First-principles data

Q: What does r²SCAN give for the (11-20) surface of Ag3Cu2Al2 (space group R3m) (4.2 Å film)?
A: The work function φ is 4.51 eV.

Q: What does r²SCAN give for a neutral Xe interstitial in RbNaCuAs (space group P21/m) (32-atom cell)?
A: The maximum change in position of a host atom is 0.706 Å.

Q: What does GGA-PBEsol give for Hf2TiGa2 (space group P4/mbm)?
A: The elastic constant C13 is 98.00 GPa, the elastic constant C33 is 180.0 GPa, the elastic constant C44 is 114.1 GPa, the largest local spin magnetic moment μ_spin is 0.491 μB, the isotropic Poisson ratio (VRH) is 0.240 and the polycrystalline longitudinal sound velocity is 4.885 km s⁻¹.

Q: What does AM05 give for VP2O7 (space group P21)?
A: The largest local spin magnetic moment μ_spin is 0.986 μB.

Task: estimate the HSE result for Sr4Te3 (space group C2/m).
Answer: calculated energy band gap 0.00 eV

Q: What does OFR2 give for the neutral copper interstitial in Ag2MnGeS4 (space group I-4) (32-site supercell, all Δμ = 0 relative to the elemental phases) (remark: doubtful: it includes the strain energy of another functional's geometry)?
A: The E_f is 1.24 eV.

Task: estimate the LDA result for a neutral nitrogen self-interstitial in In3GaAl3N7 (space group Cm) (42-site supercell, all Δμ = 0 relative to the elemental phases) (remark: doubtful: it includes the strain energy of another functional's geometry).
Answer: E_f 2.98 eV

Q: What does r²SCAN-L give for Zn2Ga2Al3 (space group C2/m)?
A: The electronic density of states near the Fermi level (within about 0.2 eV) is 0.370 states/eV per atom.